(benzene)(1,3-cyclohexadiene)ruthenium adsorbed on a full inhibitor layer of bis(dimethylamino)dimethylsilane (bound by SiMe2(NMe2)2 + H* → SiC4H12N* + C2H7N; 0.7 per nm²) on methylated amorphous SiO2 (a model of SiOCH), with 2.8 Si-CH3 and 1.4 OH per nm² (1.45 nm² cell) was studied in ωB97M-V//r2SCAN+rVV10 (remark: not checked against measurements; one patch of a glass that a learned potential made; the slab may have a lower form), where its molecular ΔE_ads (negative for binding) equals -0.77 eV. An In atom (neighbours O at 2.13, 2.15, 2.17, 2.25 and 2.38 Å; H at 1.92 Å; nearest metal Ga at 3.14 Å; 1.92 Å from the defect) at an O vacancy holding two H (charge +2; as one H on metal and a hydroxyl; the missing O was bonded to 3 In and 1 Zn; nearest metals In at 2.1 Å, In at 2.1 Å, In at 2.6 Å, Zn at 2.7 Å and Ga at 3.2 Å) in amorphous InGaZnO4 (cooled at 3 K/ps) was studied in LAK ΔSCF on r2SCAN geometries (remark: not checked against measurements; a learned potential made the glass; without the cell's charged background, about 0.2 eV higher per unit of positive charge), where its XPS chemical shift ΔEb of the In 3d level relative to its mean in the defect-free film equals 0.16 eV. Within r2SCAN+rVV10, the reaction Ru(tmm)(CO)3 → Ru(tmm)(CO)2* + CO* (Ru(tmm)(CO)3 = tricarbonyl(trimethylenemethane)ruthenium) at a full inhibitor layer of acetylacetone (enol) (bound by Hacac → C5H7O2* + ½ H2; 2.5 per nm²) on bare ruthenium(0001) (1.57 nm² cell) (remark: the inhibitors move aside, over an unknown barrier) is found to have a Bader partial charge on the reacting C atom in the transition-state structure of 0.63 e. An ordered monolayer of the thiol C12H23F3S (R-SH → RS* + H*, R = 12,12,12-trifluorododecyl, H* on a surface anion) on (001) face of bare monoclinic HfO2 (2.53 molecules per nm², 2 per cell) was studied in rev-vdW-DF2 (remark: not checked against measurements; includes a rearrangement of the surface), where its energy of reaction per attached molecule starting from the unfunctionalised substrate and the gas (negative if downhill) equals -2.48 eV and its reaction energy per unit area relative to the uncoated surface and gas-phase molecules (negative = favorable) equals -6.3 eV/nm².